r²SCAN gives TaFeCoGe (F-43m) a mass per unit volume of 11.88 g/cm3, an atomization energy per atom of 5.48 eV atom⁻¹ and an electronic density of states at the Fermi level N(E_F) of 0.199 per eV per atom.

r2SCAN+U predicts that MnPd3O4 (Cmmm) has a calculated smallest valence-to-conduction band separation at the same k-point of 0.39 eV.

r²SCAN predicts that Cs2HgGeF6 (Fm-3m) has a modulus of rigidity (G) of 6 GPa and a Young's modulus E of 16 GPa.

HSE predicts that Cs2PbSnI6 (Fm-3m) has a magnetization M of 0.00 μ_B/atom.

r2SCAN+rVV10 gives Cs5Bi3B2S10 (P2/m) a mass per unit volume of 4.66 g/cm3, a signed distance to the hull of all other phases (positive above) of 23 meV atom⁻¹ and an atomization energy per atom of 3.70 eV atom⁻¹.

GGA-PBE predicts that Eu2VBr6 (R-3) has a mass per unit volume of 4.16 g/cm3, a signed distance to the hull of all other phases (positive above) of 36 meV atom⁻¹ and an atomization energy per atom of 3.57 eV atom⁻¹.

r²SCAN gives GdScGe (I4/mmm) an E_form of -0.85 eV atom⁻¹.

r2SCAN+rVV10 gives sodium bismuth titanate (P4mm) a signed distance to the hull of all other phases (positive above) of 20 meV atom⁻¹.

a learned potential, harmonic, on a structure that the potential relaxed and DFT didn't predicts that Ba2Sr3O5 (I4/mmm) has a MLIP-predicted lowest ω_opt(Γ) (< 0 if imaginary) of 57 1/cm, an ω_max(Γ) (MLIP, no LO-TO splitting) of 447 1/cm, a lowest cell-doubling zone-boundary phonon frequency (MLIP, imaginary modes shown as negative) of 32 1/cm, a most negative phonon frequency (MLIP, 0 if no imaginary modes) of 0 1/cm, a MLIP maximum phonon frequency of 505 1/cm and an average phonon frequency from a machine-learning interatomic potential of 201 1/cm.

r²SCAN gives SrFe2O4 (P21/m) a magnetization M of 0.00 μ_B/atom.

r2SCAN+U+rVV10 gives Cs2CoBr4 (Pnma) a maximum spin polarization of the current over all directions of 0.0 %, a maximum altermagnetic spin splitting of 0.00 eV, an average altermagnetic (AM) splitting of opposite-spin bands of 0.000 eV and a stabilization energy of the best altermagnetic state over the best non-altermagnetic state of -1.1 meV per magnetic atom.

r2SCAN+rVV10 predicts that MgSO4 (Cmcm) has a mass per unit volume of 3.07 g/cm3, a signed distance to the hull of all other phases (positive above) of -92 meV atom⁻¹ and an atomization energy per atom of 4.89 eV atom⁻¹. As measured, it has a density of 2.93 g/cm³. As measured, MgSO4 (phase not stated) has a cohesive energy of 2708.1 kJ/mol, or 4.6779 eV per atom (298.15 K, atomisation enthalpy at 298 K).